| formula | case | method | remark | result |
|---|---|---|---|---|
| bare Si(100), with buckled dimers (p(2×2)) | one impact of a neutral 50 eV Ar atom, incident along the normal, aimed at a point 0.1 Å from the highest Si atom, on a line that passes 0.10 Å from Si at the top and 1.82 Å from Si 1.4 Å below the top, slab at 0 K | r²SCAN molecular dynamics | not checked against measurements; a longer run might end differently; one trajectory, not a mean | number of the slab's bonds left broken (between the atoms that remain, after relaxing) 10; number of new bonds in the slab (between the atoms that remain, after relaxing) 17 |
| graphite (0001) substrate | one impact of a neutral 36 eV Ar atom, incident along the normal, on a line that passes 0.08 Å from C at the top and 1.36 Å from C at the top, slab at 0 K | r²SCAN molecular dynamics | not checked against measurements; one trajectory, not a mean | number of the slab's bonds left broken 0.00 |
| clean (111) surface of platinum | one impact of a neutral 4 eV Xe atom, angle to normal: 45°, impact parameters: 1.53 Å and 1.54 Å (two top-layer Pt atoms), slab temperature: 0 K | r²SCAN molecular dynamics | not checked against measurements; one trajectory, not a mean | number of the slab's bonds left broken 0.00 |
| clean monoclinic HfO$_2$($\bar{1}$11) surface | one impact of a neutral 5 eV O atom, incident along the normal, aimed at a point 0.1 Å from the highest Hf atom, on a line that passes 1.69 Å from O at the top and 0.10 Å from Hf 0.9 Å below the top, slab at 0 K | PBEsol molecular dynamics | not checked against measurements; one trajectory, not a mean | number of the slab's bonds left broken 0.00 |
| rearranged form of amorphous SiO2 with F | one impact of a neutral 25 eV Ar atom, incident along the normal, on a line that passes 0.81 Å from F at the top and 1.47 Å from Si 1.3 Å below the top, slab at 0 K | r²SCAN molecular dynamics | not checked against measurements; one trajectory, not a mean; a learned potential made the glass | number of the slab's bonds left broken (between the atoms that remain, after relaxing) 1; number of new bonds in the slab (between the atoms that remain, after relaxing) 2 |
| clean (110) surface of tungsten | one impact of a neutral 35 eV Ar atom, launched straight down at a 0 K slab, toward a spot 0.1 Å from the highest W atom, on a line 0.10 Å from a top W and 1.48 Å from another W 2.1 Å below the top | RPBE molecular dynamics | not checked against measurements; one trajectory, not a mean | number of the slab's bonds left broken 0.00 |
| clean (110) surface of molybdenum | one impact of a neutral 15 eV Ar atom, launched straight down at a 0 K slab, toward a spot 0.1 Å from the highest Mo atom, on a line 0.10 Å from a top Mo and 1.47 Å from another Mo 2.1 Å below the top | PBEsol molecular dynamics | not checked against measurements; one trajectory, not a mean | number of the slab's bonds left broken 0.00 |
| clean (111) surface of copper | one impact of a neutral 5 eV H atom, incident along the normal, on a line that passes 0.71 Å from Cu at the top and 1.90 Å from Cu at the top, slab at 0 K | r²SCAN molecular dynamics | not checked against measurements; one trajectory, not a mean; leaves out the loss to the electrons, which may be larger | number of the slab's bonds left broken 0.00 |